{"compound": "ordered Mg₀.₈Cd₀.₂Te", "space_group": "#156", "method": "AMSET without the carriers' screening of phonons (r2SCAN's bands fitted to HSE06's, with spin-orbit coupling)", "n-type carrier mobility at 900 K computed with AMSET [cm²/(V s)]": 35, "AMSET-predicted Seebeck coefficient α at 900 K for 10¹⁹ cm⁻³ electron doping [uV/K]": -210, "AMSET electron mobility along the second-best axis at 900 K [cm²/(V s)]": 52, "electron POP scattering rate at 900 K (undoped crystal) [per ps]": 165.9, "POP share of the total electron scattering rate at 900 K (pure crystal) [%]": 92, "electrical conductivity σ calculated with AMSET for 10¹⁹ cm⁻³ electron doping at 900 K [S/cm]": 47}
{"compound": "BiAsO4", "space_group": "I41/a", "method": "AMSET without the carriers' screening of phonons (r2SCAN's bands fitted to HSE06's, with spin-orbit coupling)", "n-type carrier mobility at 900 K computed with AMSET [cm²/(V s)]": 3, "AMSET-calculated power factor (PF) at 900 K, maximised over electron concentration [μW/(cm K²)]": 5.0, "AMSET-predicted Seebeck coefficient α at 900 K for 10¹⁹ cm⁻³ electron doping [uV/K]": -495, "zT_max (n-type, 900 K, assumed κ_lat)": 0.38, "AMSET electron mobility along the second-best axis at 900 K [cm²/(V s)]": 3, "electron POP scattering rate at 900 K (undoped crystal) [per ps]": 658.9}
{"compound": "Bi₃LaTe₆", "space_group": "#11", "method": "AMSET without the carriers' screening of phonons (r2SCAN's bands fitted to HSE06's, with spin-orbit coupling)", "n-type carrier mobility at 900 K computed with AMSET [cm²/(V s)]": 12, "AMSET-calculated power factor (PF) at 900 K, maximised over electron concentration [μW/(cm K²)]": 4.3, "AMSET-predicted Seebeck coefficient α at 900 K for 10¹⁹ cm⁻³ electron doping [uV/K]": -174, "zT_max (n-type, 900 K, assumed κ_lat)": 0.30, "AMSET electron mobility along the second-best axis at 900 K [cm²/(V s)]": 15, "electron POP scattering rate at 900 K (undoped crystal) [per ps]": 216.0}
{"compound": "ordered PbTe₀.₅Se₀.₅", "space_group": "#166", "method": "AMSET without the carriers' screening of phonons (r2SCAN's bands fitted to HSE06's, with spin-orbit coupling)", "n-type carrier mobility at 900 K computed with AMSET [cm²/(V s)]": 133, "AMSET-predicted Seebeck coefficient α at 900 K for 10¹⁹ cm⁻³ electron doping [uV/K]": -202, "AMSET electron mobility along the second-best axis at 900 K [cm²/(V s)]": 130, "electron POP scattering rate at 900 K (undoped crystal) [per ps]": 115.4, "POP share of the total electron scattering rate at 900 K (pure crystal) [%]": 94, "electrical conductivity σ calculated with AMSET for 10¹⁹ cm⁻³ electron doping at 900 K [S/cm]": 238}
{"compound": "Ag3VO4", "space_group": "C2/c", "method": "AMSET without the carriers' screening of phonons (r2SCAN's bands fitted to HSE06's, with spin-orbit coupling)", "n-type carrier mobility at 900 K computed with AMSET [cm²/(V s)]": 2, "AMSET-calculated power factor (PF) at 900 K, maximised over electron concentration [μW/(cm K²)]": 5.0, "AMSET-predicted Seebeck coefficient α at 900 K for 10¹⁹ cm⁻³ electron doping [uV/K]": -511, "zT_max (n-type, 900 K, assumed κ_lat)": 0.37, "AMSET electron mobility along the second-best axis at 900 K [cm²/(V s)]": 2, "electron POP scattering rate at 900 K (undoped crystal) [per ps]": 563.4}
{"compound": "chalcopyrite MgSiAs₂", "method": "AMSET without the carriers' screening of phonons (r2SCAN's bands fitted to HSE06's, with spin-orbit coupling)", "n-type carrier mobility at 900 K computed with AMSET [cm²/(V s)]": 65, "AMSET-calculated power factor (PF) at 900 K, maximised over electron concentration [μW/(cm K²)]": 31.8, "AMSET-predicted Seebeck coefficient α at 900 K for 10¹⁹ cm⁻³ electron doping [uV/K]": -342, "zT_max (n-type, 900 K, assumed κ_lat)": 0.93, "AMSET electron mobility along the second-best axis at 900 K [cm²/(V s)]": 65, "electron POP scattering rate at 900 K (undoped crystal) [per ps]": 65.3}
{"compound": "AlY₃O₆", "space_group": "#36", "method": "AMSET without the carriers' screening of phonons (r2SCAN's bands fitted to HSE06's, with spin-orbit coupling)", "n-type carrier mobility at 900 K computed with AMSET [cm²/(V s)]": 2, "AMSET-calculated power factor (PF) at 900 K, maximised over electron concentration [μW/(cm K²)]": 1.2, "AMSET-predicted Seebeck coefficient α at 900 K for 10¹⁹ cm⁻³ electron doping [uV/K]": -407, "zT_max (n-type, 900 K, assumed κ_lat)": 0.10, "AMSET electron mobility along the second-best axis at 900 K [cm²/(V s)]": 1, "electron POP scattering rate at 900 K (undoped crystal) [per ps]": 746.5}
{"compound": "CuRbO₂", "space_group": "#63", "method": "AMSET without the carriers' screening of phonons (r2SCAN's bands fitted to HSE06's, with spin-orbit coupling)", "n-type carrier mobility at 900 K computed with AMSET [cm²/(V s)]": 1, "AMSET-calculated power factor (PF) at 900 K, maximised over electron concentration [μW/(cm K²)]": 4.9, "AMSET-predicted Seebeck coefficient α at 900 K for 10¹⁹ cm⁻³ electron doping [uV/K]": -636, "zT_max (n-type, 900 K, assumed κ_lat)": 0.40, "AMSET electron mobility along the second-best axis at 900 K [cm²/(V s)]": 0.0, "electron POP scattering rate at 900 K (undoped crystal) [per ps]": 1365.8}
{"compound": "monoclinic Ga₂S₃", "method": "AMSET without the carriers' screening of phonons (r2SCAN's bands fitted to HSE06's, with spin-orbit coupling)", "n-type carrier mobility at 900 K computed with AMSET [cm²/(V s)]": 20, "AMSET-calculated power factor (PF) at 900 K, maximised over electron concentration [μW/(cm K²)]": 3.2, "AMSET-predicted Seebeck coefficient α at 900 K for 10¹⁹ cm⁻³ electron doping [uV/K]": -281, "zT_max (n-type, 900 K, assumed κ_lat)": 0.24, "AMSET electron mobility along the second-best axis at 900 K [cm²/(V s)]": 16, "electron POP scattering rate at 900 K (undoped crystal) [per ps]": 231.7}
{"compound": "Al₂SiTe", "space_group": "#122", "method": "AMSET without the carriers' screening of phonons (r2SCAN's bands fitted to HSE06's, with spin-orbit coupling)", "n-type carrier mobility at 900 K computed with AMSET [cm²/(V s)]": 45, "AMSET-calculated power factor (PF) at 900 K, maximised over electron concentration [μW/(cm K²)]": 39.3, "AMSET-predicted Seebeck coefficient α at 900 K for 10¹⁹ cm⁻³ electron doping [uV/K]": -436, "zT_max (n-type, 900 K, assumed κ_lat)": 1.47, "AMSET electron mobility along the second-best axis at 900 K [cm²/(V s)]": 52, "electron POP scattering rate at 900 K (undoped crystal) [per ps]": 73.3}
{"compound": "Ga₂InN₃", "space_group": "#36", "method": "AMSET without the carriers' screening of phonons (r2SCAN's bands fitted to HSE06's, with spin-orbit coupling)", "n-type carrier mobility at 900 K computed with AMSET [cm²/(V s)]": 94, "AMSET-calculated power factor (PF) at 900 K, maximised over electron concentration [μW/(cm K²)]": 5.3, "AMSET-predicted Seebeck coefficient α at 900 K for 10¹⁹ cm⁻³ electron doping [uV/K]": -204, "zT_max (n-type, 900 K, assumed κ_lat)": 0.35, "AMSET electron mobility along the second-best axis at 900 K [cm²/(V s)]": 92, "electron POP scattering rate at 900 K (undoped crystal) [per ps]": 93.2}
{"compound": "BiSrO₂Cl", "space_group": "#63", "method": "AMSET without the carriers' screening of phonons (r2SCAN's bands fitted to HSE06's, with spin-orbit coupling)", "n-type carrier mobility at 900 K computed with AMSET [cm²/(V s)]": 1, "AMSET-calculated power factor (PF) at 900 K, maximised over electron concentration [μW/(cm K²)]": 3.9, "AMSET-predicted Seebeck coefficient α at 900 K for 10¹⁹ cm⁻³ electron doping [uV/K]": -537, "zT_max (n-type, 900 K, assumed κ_lat)": 0.30, "AMSET electron mobility along the second-best axis at 900 K [cm²/(V s)]": 1, "electron POP scattering rate at 900 K (undoped crystal) [per ps]": 1022.1}
{"compound": "Ga₄In₂O₉", "space_group": "#165", "method": "AMSET without the carriers' screening of phonons (r2SCAN's bands fitted to HSE06's, with spin-orbit coupling)", "n-type carrier mobility at 900 K computed with AMSET [cm²/(V s)]": 25, "AMSET-calculated power factor (PF) at 900 K, maximised over electron concentration [μW/(cm K²)]": 2.8, "AMSET-predicted Seebeck coefficient α at 900 K for 10¹⁹ cm⁻³ electron doping [uV/K]": -238, "zT_max (n-type, 900 K, assumed κ_lat)": 0.20, "AMSET electron mobility along the second-best axis at 900 K [cm²/(V s)]": 25, "electron POP scattering rate at 900 K (undoped crystal) [per ps]": 274.4}
{"compound": "SnInAgSe₄", "space_group": "#82", "method": "AMSET without the carriers' screening of phonons (r2SCAN's bands fitted to HSE06's, with spin-orbit coupling)", "n-type carrier mobility at 900 K computed with AMSET [cm²/(V s)]": 84, "AMSET-calculated power factor (PF) at 900 K, maximised over electron concentration [μW/(cm K²)]": 5.7, "AMSET-predicted Seebeck coefficient α at 900 K for 10¹⁹ cm⁻³ electron doping [uV/K]": -215, "zT_max (n-type, 900 K, assumed κ_lat)": 0.40, "AMSET electron mobility along the second-best axis at 900 K [cm²/(V s)]": 91, "electron POP scattering rate at 900 K (undoped crystal) [per ps]": 104.0}
{"compound": "ZnCd₂Se₃", "space_group": "#44", "method": "AMSET without the carriers' screening of phonons (r2SCAN's bands fitted to HSE06's, with spin-orbit coupling)", "n-type carrier mobility at 900 K computed with AMSET [cm²/(V s)]": 95, "AMSET-calculated power factor (PF) at 900 K, maximised over electron concentration [μW/(cm K²)]": 4.8, "AMSET-predicted Seebeck coefficient α at 900 K for 10¹⁹ cm⁻³ electron doping [uV/K]": -189, "zT_max (n-type, 900 K, assumed κ_lat)": 0.34, "AMSET electron mobility along the second-best axis at 900 K [cm²/(V s)]": 96, "electron POP scattering rate at 900 K (undoped crystal) [per ps]": 121.5}
{"compound": "ZnMg₂SeS₂", "space_group": "#36", "method": "AMSET without the carriers' screening of phonons (r2SCAN's bands fitted to HSE06's, with spin-orbit coupling)", "n-type carrier mobility at 900 K computed with AMSET [cm²/(V s)]": 33, "AMSET-calculated power factor (PF) at 900 K, maximised over electron concentration [μW/(cm K²)]": 3.8, "AMSET-predicted Seebeck coefficient α at 900 K for 10¹⁹ cm⁻³ electron doping [uV/K]": -253, "zT_max (n-type, 900 K, assumed κ_lat)": 0.27, "AMSET electron mobility along the second-best axis at 900 K [cm²/(V s)]": 34, "electron POP scattering rate at 900 K (undoped crystal) [per ps]": 202.3}
{"compound": "CuLaBaTe₃", "space_group": "#62", "method": "AMSET without the carriers' screening of phonons (r2SCAN's bands fitted to HSE06's, with spin-orbit coupling)", "n-type carrier mobility at 900 K computed with AMSET [cm²/(V s)]": 11, "AMSET-calculated power factor (PF) at 900 K, maximised over electron concentration [μW/(cm K²)]": 4.5, "AMSET-predicted Seebeck coefficient α at 900 K for 10¹⁹ cm⁻³ electron doping [uV/K]": -356, "zT_max (n-type, 900 K, assumed κ_lat)": 0.32, "AMSET electron mobility along the second-best axis at 900 K [cm²/(V s)]": 7, "electron POP scattering rate at 900 K (undoped crystal) [per ps]": 318.2}
{"compound": "monoclinic WZnO₄", "method": "AMSET without the carriers' screening of phonons (r2SCAN's bands fitted to HSE06's, with spin-orbit coupling)", "n-type carrier mobility at 900 K computed with AMSET [cm²/(V s)]": 1, "AMSET-calculated power factor (PF) at 900 K, maximised over electron concentration [μW/(cm K²)]": 1.7, "AMSET-predicted Seebeck coefficient α at 900 K for 10¹⁹ cm⁻³ electron doping [uV/K]": -484, "zT_max (n-type, 900 K, assumed κ_lat)": 0.15, "AMSET electron mobility along the second-best axis at 900 K [cm²/(V s)]": 1, "electron POP scattering rate at 900 K (undoped crystal) [per ps]": 800.2}
{"compound": "SnCu₂Tl₂Te₄", "space_group": "#42", "method": "AMSET without the carriers' screening of phonons (r2SCAN's bands fitted to HSE06's, with spin-orbit coupling)", "n-type carrier mobility at 900 K computed with AMSET [cm²/(V s)]": 20, "AMSET-calculated power factor (PF) at 900 K, maximised over electron concentration [μW/(cm K²)]": 16.1, "AMSET-predicted Seebeck coefficient α at 900 K for 10¹⁹ cm⁻³ electron doping [uV/K]": -372, "zT_max (n-type, 900 K, assumed κ_lat)": 0.85, "AMSET electron mobility along the second-best axis at 900 K [cm²/(V s)]": 20, "electron POP scattering rate at 900 K (undoped crystal) [per ps]": 200.8}
{"compound": "MoSc₂O₆", "space_group": "#136", "method": "AMSET without the carriers' screening of phonons (r2SCAN's bands fitted to HSE06's, with spin-orbit coupling)", "n-type carrier mobility at 900 K computed with AMSET [cm²/(V s)]": 1, "AMSET-calculated power factor (PF) at 900 K, maximised over electron concentration [μW/(cm K²)]": 2.1, "AMSET-predicted Seebeck coefficient α at 900 K for 10¹⁹ cm⁻³ electron doping [uV/K]": -543, "zT_max (n-type, 900 K, assumed κ_lat)": 0.18, "AMSET electron mobility along the second-best axis at 900 K [cm²/(V s)]": 0.0, "electron POP scattering rate at 900 K (undoped crystal) [per ps]": 708.8}
{"compound": "Ca2BiF", "space_group": "P21/c", "system": "temperature: 900, carriers: electrons, doping: 19", "method": "AMSET, without screening, in r2SCAN with spin-orbit coupling", "n-type carrier mobility at 900 K computed with AMSET [cm²/(V s)]": 4, "AMSET-predicted Seebeck coefficient α at 900 K for 10¹⁹ cm⁻³ electron doping [uV/K]": -474, "AMSET-calculated power factor (PF) at 900 K, maximised over electron concentration [μW/(cm K²)]": 6.9}
{"compound": "GaBe₂AgTe₄", "space_group": "#121", "method": "AMSET without the carriers' screening of phonons (r2SCAN's bands fitted to HSE06's, with spin-orbit coupling)", "n-type carrier mobility at 900 K computed with AMSET [cm²/(V s)]": 55, "AMSET-calculated power factor (PF) at 900 K, maximised over electron concentration [μW/(cm K²)]": 9.6, "AMSET-predicted Seebeck coefficient α at 900 K for 10¹⁹ cm⁻³ electron doping [uV/K]": -304, "zT_max (n-type, 900 K, assumed κ_lat)": 0.63, "AMSET electron mobility along the second-best axis at 900 K [cm²/(V s)]": 49, "electron POP scattering rate at 900 K (undoped crystal) [per ps]": 75.9}
{"compound": "SnHgTl₂Te₄", "space_group": "#121", "method": "AMSET without the carriers' screening of phonons (r2SCAN's bands fitted to HSE06's, with spin-orbit coupling)", "n-type carrier mobility at 900 K computed with AMSET [cm²/(V s)]": 48, "AMSET-calculated power factor (PF) at 900 K, maximised over electron concentration [μW/(cm K²)]": 15.5, "AMSET-predicted Seebeck coefficient α at 900 K for 10¹⁹ cm⁻³ electron doping [uV/K]": -303, "zT_max (n-type, 900 K, assumed κ_lat)": 0.85, "AMSET electron mobility along the second-best axis at 900 K [cm²/(V s)]": 40, "electron POP scattering rate at 900 K (undoped crystal) [per ps]": 157.9}
{"compound": "Mg5CdO6", "space_group": "C2/m", "method": "AMSET without the carriers' screening of phonons (r2SCAN's bands fitted to HSE06's, with spin-orbit coupling)", "n-type carrier mobility at 900 K computed with AMSET [cm²/(V s)]": 11, "AMSET-calculated power factor (PF) at 900 K, maximised over electron concentration [μW/(cm K²)]": 2.0, "AMSET-predicted Seebeck coefficient α at 900 K for 10¹⁹ cm⁻³ electron doping [uV/K]": -274, "zT_max (n-type, 900 K, assumed κ_lat)": 0.15, "AMSET electron mobility along the second-best axis at 900 K [cm²/(V s)]": 11, "electron POP scattering rate at 900 K (undoped crystal) [per ps]": 422.4}
{"compound": "MgSb₂Te₄", "space_group": "#166", "method": "AMSET without the carriers' screening of phonons (r2SCAN's bands fitted to HSE06's, with spin-orbit coupling)", "n-type carrier mobility at 900 K computed with AMSET [cm²/(V s)]": 38, "AMSET-calculated power factor (PF) at 900 K, maximised over electron concentration [μW/(cm K²)]": 42.0, "AMSET-predicted Seebeck coefficient α at 900 K for 10¹⁹ cm⁻³ electron doping [uV/K]": -309, "zT_max (n-type, 900 K, assumed κ_lat)": 1.16, "AMSET electron mobility along the second-best axis at 900 K [cm²/(V s)]": 50, "electron POP scattering rate at 900 K (undoped crystal) [per ps]": 135.9}
{"compound": "W₂GaNaO₈", "space_group": "#13", "method": "AMSET without the carriers' screening of phonons (r2SCAN's bands fitted to HSE06's, with spin-orbit coupling)", "n-type carrier mobility at 900 K computed with AMSET [cm²/(V s)]": 0.0, "AMSET-calculated power factor (PF) at 900 K, maximised over electron concentration [μW/(cm K²)]": 0.8, "AMSET-predicted Seebeck coefficient α at 900 K for 10¹⁹ cm⁻³ electron doping [uV/K]": -564, "zT_max (n-type, 900 K, assumed κ_lat)": 0.07, "AMSET electron mobility along the second-best axis at 900 K [cm²/(V s)]": 0.0, "electron POP scattering rate at 900 K (undoped crystal) [per ps]": 958.0}
{"compound": "ordered MgSe₀.₂S₀.₈", "space_group": "#139", "method": "AMSET without the carriers' screening of phonons (r2SCAN's bands fitted to HSE06's, with spin-orbit coupling)", "n-type carrier mobility at 900 K computed with AMSET [cm²/(V s)]": 12, "AMSET-calculated power factor (PF) at 900 K, maximised over electron concentration [μW/(cm K²)]": 7.8, "AMSET-predicted Seebeck coefficient α at 900 K for 10¹⁹ cm⁻³ electron doping [uV/K]": -381, "zT_max (n-type, 900 K, assumed κ_lat)": 0.45, "AMSET electron mobility along the second-best axis at 900 K [cm²/(V s)]": 13, "electron POP scattering rate at 900 K (undoped crystal) [per ps]": 385.0}
{"compound": "AlInCdTe₄", "space_group": "#82", "method": "AMSET without the carriers' screening of phonons (r2SCAN's bands fitted to HSE06's, with spin-orbit coupling)", "n-type carrier mobility at 900 K computed with AMSET [cm²/(V s)]": 17, "AMSET-calculated power factor (PF) at 900 K, maximised over electron concentration [μW/(cm K²)]": 14.9, "AMSET-predicted Seebeck coefficient α at 900 K for 10¹⁹ cm⁻³ electron doping [uV/K]": -430, "zT_max (n-type, 900 K, assumed κ_lat)": 0.84, "AMSET electron mobility along the second-best axis at 900 K [cm²/(V s)]": 22, "electron POP scattering rate at 900 K (undoped crystal) [per ps]": 174.6}
{"compound": "LiZn2F5", "space_group": "Cmcm", "method": "AMSET without the carriers' screening of phonons (r2SCAN's bands fitted to HSE06's, with spin-orbit coupling)", "n-type carrier mobility at 900 K computed with AMSET [cm²/(V s)]": 2, "AMSET-calculated power factor (PF) at 900 K, maximised over electron concentration [μW/(cm K²)]": 1.4, "AMSET-predicted Seebeck coefficient α at 900 K for 10¹⁹ cm⁻³ electron doping [uV/K]": -358, "zT_max (n-type, 900 K, assumed κ_lat)": 0.11, "AMSET electron mobility along the second-best axis at 900 K [cm²/(V s)]": 2, "electron POP scattering rate at 900 K (undoped crystal) [per ps]": 1268.0}
{"compound": "Tl2SiSe3", "space_group": "P-1", "method": "AMSET without the carriers' screening of phonons (r2SCAN's bands fitted to HSE06's, with spin-orbit coupling)", "n-type carrier mobility at 900 K computed with AMSET [cm²/(V s)]": 3, "AMSET-predicted Seebeck coefficient α at 900 K for 10¹⁹ cm⁻³ electron doping [uV/K]": -506, "AMSET electron mobility along the second-best axis at 900 K [cm²/(V s)]": 3, "electron POP scattering rate at 900 K (undoped crystal) [per ps]": 683.8, "POP share of the total electron scattering rate at 900 K (pure crystal) [%]": 91, "n-type power factor anisotropy at 900 K (AMSET, best-axis peak over worst-axis value at the same doping)": 1.8}
{"compound": "InSiS₃", "space_group": "#162", "method": "AMSET without the carriers' screening of phonons (r2SCAN's bands fitted to HSE06's, with spin-orbit coupling)", "n-type carrier mobility at 900 K computed with AMSET [cm²/(V s)]": 25, "AMSET-calculated power factor (PF) at 900 K, maximised over electron concentration [μW/(cm K²)]": 4.6, "AMSET-predicted Seebeck coefficient α at 900 K for 10¹⁹ cm⁻³ electron doping [uV/K]": -279, "zT_max (n-type, 900 K, assumed κ_lat)": 0.29, "AMSET electron mobility along the second-best axis at 900 K [cm²/(V s)]": 27, "electron POP scattering rate at 900 K (undoped crystal) [per ps]": 219.6}
{"compound": "SnHgRb₂Se₄", "space_group": "#121", "method": "AMSET without the carriers' screening of phonons (r2SCAN's bands fitted to HSE06's, with spin-orbit coupling)", "n-type carrier mobility at 900 K computed with AMSET [cm²/(V s)]": 10, "AMSET-calculated power factor (PF) at 900 K, maximised over electron concentration [μW/(cm K²)]": 7.4, "AMSET-predicted Seebeck coefficient α at 900 K for 10¹⁹ cm⁻³ electron doping [uV/K]": -413, "zT_max (n-type, 900 K, assumed κ_lat)": 0.53, "AMSET electron mobility along the second-best axis at 900 K [cm²/(V s)]": 7, "electron POP scattering rate at 900 K (undoped crystal) [per ps]": 362.2}